{"compound": "amorphous Al0.8Tb0.2O0.91N0.39 on 4H-SiC", "method": "r2SCAN with hybrid band edges", "remark": "a learned potential made the glass; 4f levels left out", "valence band offset ΔEv (positive if lower in the insulator) [eV]": 1.08}
{"compound": "Fm-3m BaF2(111) on I41/a CaMoO4(001)", "method": "r2SCAN+rVV10", "ideal work of separation [J/m2]": 0.738, "closest atomic contact across the interface [Å]": 2.26, "dipole-induced potential shift at the interface [eV]": -1.14}
{"compound": "BaMoO3 (100) (Pm-3m)/TiC (100) (Fm-3m) interface", "method": "r2SCAN+rVV10", "ideal work of separation [J/m2]": 2.20, "closest atomic contact across the interface [Å]": 2.01, "ΔΦ (film relative to the substrate) [eV]": -1.20}
{"compound": "Pd (111) (Fm-3m)/Al (111) (Fm-3m) interface", "method": "r2SCAN+rVV10", "ideal work of separation [J/m2]": 5.27, "closest atomic contact across the interface [Å]": 2.50, "ΔΦ (film relative to the substrate) [eV]": 1.15}
{"compound": "Pd3Sr on HfO2", "method": "r2SCAN with HSE06 band edges", "remark": "a learned potential made the glass; doubtful", "hole barrier height [eV]": 3.81}
{"compound": "Sr3Ti2O7 (001) (I4/mmm)/MoS2 (0001) (P63/mmc) interface, coincidence cell 2", "method": "r2SCAN+rVV10", "ideal work of separation [J/m2]": 0.447, "closest atomic contact across the interface [Å]": 3.14, "dipole-induced potential shift at the interface [eV]": -0.705}
{"compound": "SrCN2 (11-20) (R-3m)/CdBr2 (0001) (P63mc) [4H polytype] interface, coincidence cell 2", "method": "r2SCAN+rVV10", "ideal work of separation [J/m2]": 0.241, "closest atomic contact across the interface [Å]": 3.19, "dipole-induced potential shift at the interface [eV]": -0.0861}
{"compound": "In5Tl3Se8", "space_group": "P422", "method": "HSE", "calculated minimum direct energy gap [eV]": 0.98, "calculated Eg^SOC [eV]": 0.82}
{"compound": "I-42d MgSiAs2(110) on C2/m MgMoO4(110)", "method": "r2SCAN+rVV10 with HSE06 band edges", "valence band offset ΔEv (positive if lower in the substrate) [eV]": 3.86, "conduction band offset ΔEc (positive if lower in the substrate) [eV]": 0.501}
{"compound": "Ga2SrSi2O8", "space_group": "Pnma", "method": "r²SCAN", "bulk elastic modulus [GPa]": 73}
{"compound": "Ge (100) (Fd-3m)/GaSb (100) (F-43m)", "method": "r2SCAN+rVV10 with HSE06 band edges", "valence band offset ΔEv (positive if lower in the substrate) [eV]": 0.300, "conduction band offset ΔEc (positive if lower in the substrate) [eV]": 0.357, "experiment": "the interface of Ge with GaSb: valence band offset 0.2 eV (Ge's edge is the higher, (110) face, amorphous Ge on GaSb(110), staggered gaps, photoemission), conduction band offset 0.2 eV (Ge's edge is the higher, (110) face, amorphous Ge on GaSb(110), staggered gaps, photoemission)"}
{"compound": "P-3m1 PtSe2(0001) on F-43m GaN(111)A", "method": "r2SCAN+rVV10", "closest atomic contact across the interface [Å]": 1.81, "dipole-induced potential shift at the interface [eV]": 0.0813}